monoclinic HfO2 (#14), S–Cu complex (S_O–Cu_i), ground-state configuration in each charge state
functional: hybrid DFT (HSE06)
remark: the supercell may bias an open shell's anisotropy; not checked against measurements
ΔE_form at ε_vol = -1.5% (hydrostatic), q = +2, E_F at VBM: 216 meV
ΔE_form at ε_vol = +1.5% (hydrostatic), q = +2, E_F at VBM: -265 meV
change in defect formation energy at -2% biaxial strain in the (001) plane for charge state +2, with the Fermi level at the VBM: 646 meV
change in defect formation energy at +2% biaxial strain in the (001) plane for charge state +2, with the Fermi level at the VBM: -690 meV
change in defect formation energy at -1% strain under uniaxial stress along [100], charge state +2, Fermi level at the VBM: 38 meV
change in defect formation energy at +1% strain under uniaxial stress along [100], charge state +2, Fermi level at the VBM: -54 meV

amorphous indium-gallium oxide (1:2 In:Ga), In atom (bonded to 6 O at 2.09 to 2.26 Å), undefected host, quenched structure no. 6
functional: LAK on r²SCAN geometries
remark: such values missed their lab check, which had only other elements; a learned potential made the glass
quadrupole coupling constant C_Q of ¹¹⁵In: 153 MHz

amorphous gallium-zinc oxide (1:1 Ga:Zn), Ga atom (bonded to 4 O; 3.73 Å from the defect) at an O vacancy (charge 0; the missing O was bonded to 2 Ga and 1 Zn; nearest metals Ga at 1.5 Å, Ga at 1.7 Å, Ga at 3.5 Å, Ga at 3.6 Å and Zn at 3.6 Å)
functional: HSE06 on r²SCAN geometries
remark: such values missed their lab check; a learned potential made the glass; includes a lasting rearrangement of the glass
⁷¹Ga quadrupole coupling C_Q (eQV_zz/h): 14.4 MHz

silicon nitride cluster model Si(NHSiH3)(NH2)2-NH2 in the second intermediate state of its Si–N bond-breaking reaction with H3PO4 in water, 3 further explicit waters, etchant at 1 mol/L, associative path; at this point: adduct
functional: B3LYP-D4/C-PCM
Si–N distance to the leaving group: 1.756 Å
length of the new Si-O bond: 1.879 Å

gaseous YCl3(py), name: trichloro(pyridine)yttrium
functional: G0W0@ωB97X-D3(BJ)//ωB97X-D3(BJ)
remark: not checked against measurements
ionisation energy of occupied level 19, counted from the highest, degenerate levels grouped: 26.6 eV
ionisation energy of occupied level 20, counted from the highest, degenerate levels grouped: 30.6 eV
ionisation energy of occupied level 21, counted from the highest, degenerate levels grouped: 32.9 eV

B2Zr (#191), vacancy-mediated migration of vanadium, on the Zr sublattice, in a pair with one Zr vacancy
functional: optB86b-vdW on r²SCAN geometries
remark: not checked against measurements; may not be converged with the cell's size
solute–vacancy binding energy (positive = attractive): 0.39 eV

clean (-111) face of ZrO2 in the monoclinic phase, Hf atom (bonded to 4 I, and to 2 O of the surface) of intact adsorbed HfI4, adsorbed at an areal density of 0.75/nm²
functional: r²SCAN on r²SCAN+rVV10 geometries
Hf Bader charge (ground state): 2.26 e
Bader charge on Hf in the core-hole state, including the charge of the hole: 2.12 e
number of electrons gained by the adsorbate on core-hole formation from Bader analysis, which overestimates the charge transfer: 0.38

amorphous indium-zinc oxide (2:1 In:Zn), O atom (bonded to 4 In at 2.14 to 2.22 Å), undefected host, quenched structure no. 4
functional: r²SCAN with semicore states
remark: such values missed their lab check; a learned potential made the glass
¹⁷O quadrupolar coupling constant C_Q: -1.46 MHz

unsupported (001) nanosheet comprising 6 cationic layers of m-ZrO2 (P21/c), (2×1) surface supercell, unpassivated, 1 Ba_Zr + 1 V_O per 54 Å², dopants in the top cation layer
functional: LDA on r²SCAN+rVV10 geometries
remark: the same calculation in r2SCAN+rVV10 missed its lab check; the doped film is only metastable with the dopants in the middle
segregation energy of barium relative to its mid-film position, negative means favorable: -2.784 eV per Ba

amorphous In-Ga oxide (In:Ga = 1:5), Ga atom (bonded to 5 O at 1.85 to 2.23 Å), defect-free, quenched sample 5
functional: r²SCAN with semicore states
remark: such values missed their lab check; a learned potential made the glass
⁷¹Ga quadrupole coupling C_Q (eQV_zz/h): 10.2 MHz

pristine (001) facet of C54-type TiSi2, surface Ti atom (bonded to 8 Si, and to Cl of the adsorbate; level with the adsorbate-free surface's top heavy atom; one of 3 alike) beside reacted SiMeCl3 (split into CH3Cl2Si (on Si and Ti) and Cl (on Ti)), adsorbed at an areal density of 0.64/nm²
functional: PBEsol ΔSCF on r²SCAN+rVV10 geometries
remark: its lab check passed, but had no case like this; the thin slab distorts; the surface is metastable, as it has a lower form; its calibration, in a metal, may not carry over; other products may be lower
Ti 2p3/2 core-level binding energy relative to E_F (calibrated against one experimental peak): 453.90 eV

t-phase HfO2 (space group P42/nmc) with 3.12 cation% Mg and 6.25 cation% Ta, fully relaxed Hf29Ta2MgO64 supercell, one special quasi-random structure
functional: DFT-PBEsol
remark: the same calculation in r2SCAN+rVV10 missed its lab check
energy above the polar orthorhombic phase (Pca2_1): 65.5 meV per formula unit

4H-CSi (#186), As–P complex (As_Si–P_C), at the hexagonal C site and the quasi-cubic Si site, total magnetic moment 0 μB (charge +2) and 1 μB (charge +1), metastable state of charge +2
functional: hybrid DFT (HSE06)
remark: the same atoms are lower as another defect; one charge is never the lowest (negative U); the pair isn't bound at some charges; such values missed their lab check
lattice relaxation energy in charge state +2, starting from the relaxed structure of charge state +1: 0.73 eV
dimensionless Huang–Rhys coupling constant S for the defect relaxing in charge state +2 from its charge +1 geometry: 20
effective mode energy in charge state +2, one-dimensional +2/+1 configuration coordinate: 34 meV
effective mode energy in charge state +1, one-dimensional +2/+1 configuration coordinate: 29 meV
luminescence band width at 0 K for capture of a hole by the defect with charge +1: 0.43 eV

ruthenium diffusion along the coincidence-site-lattice interface between rhodium (111) and nitrogen-terminated TiN(111), commensurate 16:13 interface supercell, rotated 13.9°, TiN strained -0.4%/-0.4%
functional: DFT-PBEsol
remark: the same calculation in r2SCAN missed its lab check; an idealized interface; not relaxed in its magnetic state
segregation energy from the energetically most favorable site in bulk rhodium (negative if exothermic): -0.11 eV

rutile GeO2 (P42/mnm), W on Ge's site, net spin 1 μB at charge +1 and 2 μB at charge 0
functional: DD-r²SCAN
configuration coordinate displacement ΔQ for the +1/0 transition: 0.87 amu^½ Å
maximum ionic displacement between the +1 and 0 charge states: 0.05 Å

Al2SiO5/GaN(0001) interface, Ga atom (bonded to 3 N at 1.98 to 2.00 Å; 0.0 Å from the defect's centre; 0.8 Å into the GaN from the interface at the Ga face (0001) of GaN) at a Ga dangling bond (backed by three N) (charge 0; spin moment 1 μB; 0.8 Å into the GaN from the interface at the Ga face (0001) of GaN) in a stack
functional: r²SCAN ΔSCF on HSE06 geometries
remark: atoms' shifts narrowly missed their lab check; one small model of the interface; the mean of any spin-split line
Ga 2p core-level shift relative to the same atom in the defect-free structure: -0.01 eV

Pt(CH2CHCH2)2 adsorbed on Si-terminated PtSi(011) (axes b < a < c) precovered with 3.8 CH3 per nm², supercell area of 1.58 nm²
functional: optB88-vdW//rev-vdW-DF2
remark: the same calculation in rev-vdW-DF2 missed its lab check on clean surfaces; the layer rearranges into a higher form than its reference, and a lower one may exist
energy of adsorption (negative = exothermic): -2.35 eV
adsorption energy penalty vs. the clean surface (positive = weaker binding): 1.59 eV

the gas-phase dissociative electron attachment e⁻ + Ru(PF3)5 → Ru(PF3)4⁻ + PF3
functional: ωB97M-V//ωB97X-D3(BJ)
remark: not checked against measurements
thermochemical threshold at 0 K: -1.06 eV

hexagonal La2O3 (#164), Sc-on-La substitution (Sc_La), N↑ − N↓ equivalent to 1 μB at q = +1 and 0 μB at q = 0
functional: DFT (r2SCAN)
remark: one charge would lose its carrier to a band; from an extrapolated curve; such values missed their lab check
lattice relaxation energy in charge state +1, starting from the relaxed structure of charge state 0: 0.52 eV
dimensionless Huang–Rhys coupling constant S for the defect relaxing in charge state +1 from its charge 0 geometry: 20

zinc-blende GaP (#216), N–Si complex (N_P–Si_Ga), q = -1
functional: DFT (r2SCAN)
average partial charge from Bader analysis of 2 phosphorus atoms 2.6 Å away from the defect center: -0.90 e
Bader atomic charge at a single P site (distance to defect centre: 2.7 Å): -0.75 e
average partial charge from Bader analysis of 2 gallium atoms 2.8 Å away from the defect center: 1.01 e
Bader atomic charge at a single Ga site (distance to defect centre: 2.9 Å): 0.64 e
average partial charge from Bader analysis of 4 gallium atoms 4.0 Å away from the defect center: 0.78 e
average partial charge from Bader analysis of 2 phosphorus atoms 4.1 Å away from the defect center: -0.80 e

cubic BN, Mg at an interstitial site (Mg_i), uncharged
functional: DFT-PBEsol
remark: from a small supercell, whose images affect the defect strongly
d(Mg–N) to the closest N atom: 1.76 Å
spring constant for stretching between magnesium and the closest nitrogen atom: 25.5 eV/Å²
d(Mg–B) to the closest B atom: 1.84 Å
spring constant for stretching between magnesium and the closest boron atom: 20.7 eV/Å²
d(Mg–N) for the 2nd–3rd nearest N atoms: 1.85 Å
Mg–N stretching force constant for the 2nd to 3rd nearest N atoms: 15.1 eV/Å²

surface reaction SiHCl3(ads) → SiHCl2(ads) + Cl(ads) on Ni/Si-terminated NiSi(111) initially covered with CO at 8.6 per nm², supercell area of 1.16 nm²
functional: RPBE//rev-vdW-DF2
remark: the barrier may be too high, as the path starts above the reactants' lowest state; the surface itself rearranges; the layer rearranges into a higher form than its reference, and a lower one may exist; further bonds break past the saddle
transition-state level on the energy profile, with the gas-phase reactant as zero: 3.67 eV
change in apparent activation energy relative to the clean surface, both measured from the gas phase: 2.56 eV

OsSi (Pm-3m), free-standing 0.76 nm thick (111) film, 9 atomic layers, both faces Si-terminated
functional: DFT (r2SCAN)
relaxed interlayer distance between layers 1 and 2 from the top: 0.849 Å
relaxed interlayer distance between layers 2 and 3 from the top: 0.643 Å
relaxed interlayer distance between layers 3 and 4 from the top: 1.002 Å

cubic CdTe, Ge-on-Cd substitution (Ge_Cd), N↑ − N↓ equivalent to 1 μB at q = +1 and 0 μB at q = 0
functional: hybrid DFT (HSE06)
configuration coordinate displacement ΔQ for the +1/0 transition: 3.76 amu^½ Å
maximum ionic displacement between the +1 and 0 charge states: 0.13 Å